{"formula": "Pt2Au2IrO5", "sg": "Pm, No. 6", "xc": "DFT (r2SCAN)", "remark": "the magnetic order is undecided", "total magnetic moment per atom [μB per atom]": 0.0}
{"formula": "Na2SnOsO6", "sg": "P-1, No. 2", "xc": "DFT (r2SCAN)", "total magnetic moment per atom [μB per atom]": 0.0}
{"formula": "Mg2Ga2O5", "sg": "P-3m1, No. 164", "xc": "DFT (r2SCAN)", "total magnetic moment per atom [μB per atom]": 0.0}
{"formula": "ScInSe3", "sg": "R-3m, No. 166", "xc": "r²SCAN+rVV10", "total magnetic moment per atom [μB per atom]": 0.0}
{"formula": "Zr9CoPd8CuPb9", "sg": "I-4m2, No. 119", "xc": "DFT (r2SCAN)", "remark": "the magnetic order is undecided", "total magnetic moment per atom [μB per atom]": 0.1}
{"formula": "Ba2ZnSb2", "sg": "Ibam", "xc": "HSEsol", "total magnetic moment per atom [μB per atom]": 0.0}
{"formula": "RbFeSiO4", "sg": "P6_3, No. 173", "xc": "r²SCAN+U", "total magnetic moment per atom [μB per atom]": 0.0}
{"formula": "CoMn2S3", "sg": "Cm, No. 8", "xc": "r²SCAN+rVV10", "total magnetic moment per atom [μB per atom]": 0.0}
{"formula": "ErY3Cu4Ge4", "sg": "P-3m1, No. 164", "xc": "r²SCAN+rVV10", "remark": "4f moments left out", "total magnetic moment per atom [μB per atom]": 0.0}
{"formula": "MgSc2S4", "sg": "Cmmm, No. 65", "xc": "DFT (r2SCAN)", "total magnetic moment per atom [μB per atom]": 0.0}
{"formula": "Hf5Ti2B2", "sg": "Cmc2_1, No. 36", "xc": "DFT (r2SCAN)", "total magnetic moment per atom [μB per atom]": 0.0}
{"formula": "LaHfSbO6", "sg": "R-3m, No. 166", "xc": "r²SCAN+rVV10", "total magnetic moment per atom [μB per atom]": 0.0}
{"formula": "La2TiO5", "sg": "Cmc2_1, No. 36", "xc": "DFT (r2SCAN)", "total magnetic moment per atom [μB per atom]": 0.0}
{"formula": "Na5ReO6", "sg": "C2/m, No. 12", "xc": "r²SCANh", "total magnetic moment per atom [μB per atom]": 0.0}
{"formula": "SrCu2Sn2Bi4", "sg": "P2_1/m, No. 11", "xc": "DFT (r2SCAN)", "total magnetic moment per atom [μB per atom]": 0.0}
{"formula": "BaFeTe3", "sg": "Cmce", "xc": "DFT (r2SCAN)", "total magnetic moment per atom [μB per atom]": 0.0}